r²SCAN+rVV10 predicts that the band of the Zr-O stretch of O bonded to Hf and Zr (mixed with the skeletal bend at Hf bonded to five O; skeletal bend at Zr bonded to three Cl and two O; one mode per cell) at the reacting site after the step Hf-O-H* + ZrCl4 → Hf-O-ZrCl3* + HCl (earlier: HfCl4 binds at O-H and loses Cl as HCl, then H2O replaces the grafted group's Cl with OH, releasing HCl (three times)) on α-cristobalite SiO2(101) with 4.9 single silanols per nm² (1.6 nm² cell) (remark: the product may have lower forms; less sure, as it couples to atoms that were held) has a band composition (share of the assigned motion) of 20 %. r²SCAN+rVV10 predicts that the band of the rock of BH2 bonded to two Ge (one mode per cell) at the reacting site after the step BH3(g) → BH2* + H* (at the two atoms of one dimer (bare Ge and bare Ge)) on bare Si(001) slab with the (2×1) reconstruction (lateral cell size 2.4 nm²) (remark: the product may have lower forms) has a band composition (share of the assigned motion) of 79 %. r²SCAN+rVV10 gives the band of the rock of CH3 bonded to C (the lower in wavenumber of 2 such; 2 modes per cell) at the reacting site after the step N-H* + Hf(MeCp)2Me(OMe) → N-Hf(MeCp)2(OMe)* + CH4 on β-Si3N4(0001) with 6.0 NH2 and 6.0 NH per nm² (1.5 nm² cell) (remark: the product may have lower forms) a band composition (share of the assigned motion) of 65 %.